{"formula": "(0 0 1) FeB-type TiSi surface", "case": "7.5 Å film", "xc": "PET-OMat-S (machine-learned potential)", "surface energy σ [J/m2]": 2.32}
{"formula": "rhombohedral BiScO3", "sg": "R3c", "xc": "DFT (PBE)", "E_form [eV per atom]": -2.40}